*O$_{3}$ → *O$_{2}$ + *O on Ir(111) predosed with oxygen to 5.8 atoms nm⁻², 1.03 nm² surface supercell
functional: r²SCAN+rVV10//rev-vdW-DF2
remark: not checked against measurements; an adsorbed state may be short-lived; it may split as it lands
reaction energy for separately adsorbed reactants and products: -1.91 eV

MoOBr$_{3}$(a) → MoBr$_{3}$(a) + O(a) on the Si-terminated (110) face of Mo$_{3}$Si
functional: rev-vdW-DF2
remark: this method puts whole depositions too far uphill
reaction energy for separately adsorbed reactants and products: -0.12 eV

organosilicate glass (SiCOH) with CH2 as a quarter of its bridges (modelled as Si32C16O48H32), reaction Si-O + NH3 → Si-NH2 + H-O of one molecule with one Si-O bond, at one 1.62 Å bond picked as typical, with the attacked Si bonded to 4 O, and the leaving O to 2 Si at an angle of 144° to the bond
functional: PBE0-D3(BJ) on r²SCAN+rVV10 geometries
remark: the same calculation in r2SCAN+rVV10 missed its lab check on reaction energies; the glass is a bond-switching model
ΔE$_{r}$ with respect to the isolated gas molecule and the empty glass host (exothermic if < 0): 1.16 eV

reaction NH2* + NH* → NH3* + N* on Hf/N-terminated HfN(100)
functional: optB88-vdW//rev-vdW-DF2
remark: not checked against measurements; the program warned about an electronic state
reaction energy for separately adsorbed reactants and products: 1.45 eV

TiN(111) terminated by a full O overlayer where the next N plane would sit, with one H per three O, reaction O-H* + HfCp2Cl2 → O-Hf(C5H5)Cl2* + CpH (HfCp2Cl2 = dichlorobis(cyclopentadienyl)hafnium), 0.93 nm² surface unit cell
functional: r²SCAN+rVV10
remark: not checked against measurements
reaction energy from the separated reactants to the adsorbed products: -1.32 eV
reaction energy from the separated reactants to the separated products: -0.89 eV
desorption energy of the gaseous by-product: 0.44 eV

Ge-terminated Si(001)-(2×1), clean apart from the reaction site, with Ge as the top atomic layer, reaction H* + H* → H2(g) (recombinative desorption) at the two atoms of one dimer (Ge-H and Ge-H), surface cell area 2.36 nm²
functional: r²SCAN+rVV10
remark: not checked against measurements; other bonds change too; the surface rearranged as it relaxed
energy change of reaction, final state = separated products: 1.27 eV
reaction energy ΔE before by-product desorption, products adsorbed: 1.20 eV
desorption energy of the gaseous product: 0.08 eV

the reaction SiHBr3* → SiBr3* + H* on Si-terminated C54-TiSi2(111)
functional: r²SCAN+rVV10//rev-vdW-DF2
remark: not checked against measurements
reaction energy for separately adsorbed reactants and products: -0.80 eV

reaction CHCHCCHC* + O* → CCHCCHC* + OH* on the Rh(111) surface
functional: rev-vdW-DF2
remark: not checked against measurements
reaction energy for separately adsorbed reactants and products: 0.59 eV

the reaction CCCC* → 2 C2* on Al/Rh-terminated RhAl(110)
functional: rev-vdW-DF2
remark: not checked against measurements
reaction energy for separately adsorbed reactants and products: -0.47 eV

clean Si$_{0.75}$Ge$_{0.25}$(001)-(2×1), coherently strained to the Si lattice constant (−1.0%), reaction GeH4(g) → GeH3* + H* (dissociative adsorption; GeH3 goes to the Ge atom and H to the Si atom) at the two atoms of one dimer (bare Si and bare Ge), surface cell area 2.36 nm²
functional: rev-vdW-DF2//r²SCAN+rVV10
remark: not checked against measurements; one random arrangement of the alloy; other bonds change too; the product isn't quite the equation's
overall reaction energy, from the separated reactants to the product: -1.80 eV

reaction MoH(NH2)Cp2* → MoHCp2* + NH2* on Mo/N-terminated β-Mo2N(001)
functional: r²SCAN+rVV10//rev-vdW-DF2
remark: this method puts whole depositions too far uphill
reaction energy for separately adsorbed reactants and products: -0.07 eV

Si$_{40}$O$_{40}$N$_{18}$C$_{10}$H$_{14}$ model of amorphous SiOCN with 11 at.% hydrogen, reaction Si-N + NH3 → Si-NH2 + H-N of one molecule with one Si-N bond, at an individual 1.8 Å Si–N linkage chosen for a low-lying transition state, target Si bearing 1 O, 2 N and 1 C, departing N shared by 3 Si at 111° and 131° to that linkage
functional: PBE0-D3(BJ) on r²SCAN+rVV10 geometries
remark: the same calculation in r2SCAN+rVV10 missed its lab check on reaction energies; the glass is a bond-switching model
ΔE$_{r}$ with respect to the isolated gas molecule and the empty glass host (exothermic if < 0): -0.65 eV

clean Si$_{0.5}$Ge$_{0.5}$(001)-(2×1), coherently strained to the Si lattice constant (−2.0%), reaction Al (adatom) + Si (top layer) → Al (top layer) + Si (adatom) (an adatom's exchange into the top layer), surface cell area 2.36 nm²
functional: HSE06-D3(BJ)//r²SCAN+rVV10
remark: not checked against measurements; one random arrangement of the alloy
reaction energy (ΔE$_{rxn}$): 0.66 eV
reaction energy to the product at the most stable site found: 0.27 eV

Al$_{2}$O$_{3}$ glass, reaction Al-O + NH3 → Al-NH2 + H-O of one molecule with one Al-O bond, for one 1.91 Å bond chosen as representative, with 5 O around the Al under attack and 4 Al around the leaving O, at 91°, 92° and 156° to the bond
functional: r²SCAN on r²SCAN+rVV10 geometries
remark: the same calculation in r2SCAN+rVV10 missed its lab check on reaction energies; a learned potential made the glass; other bonds change too; the search is unsure in glasses with a metal; the attacked bond doesn't fully break
ΔE$_{r}$ with respect to the isolated gas molecule and the empty glass host (exothermic if < 0): 2.51 eV

H-passivated GaN(0001), reaction H* + H* → H2(g) (recombinative desorption) at two neighbouring top atoms (Ga-H and Ga-H), fractional H surface coverage 0.75, slab supercell with 1.05 nm² surface area per side
functional: RPBE//r²SCAN+rVV10
remark: not checked against measurements
energy change of reaction, final state = separated products: 1.98 eV
reaction energy ΔE before by-product desorption, products adsorbed: 2.04 eV
desorption energy of the gaseous product: -0.06 eV

H-transfer step from adsorbed CH$_{3}$CH$_{2}$CH$_{2}$ to the Ni(111) surface, CH$_{3}$CH$_{2}$CH$_{2}$* → CH$_{3}$CHCH$_{2}$* + H*
functional: optB88-vdW//rev-vdW-DF2
remark: not checked against measurements
reaction energy for separately adsorbed reactants and products: -0.40 eV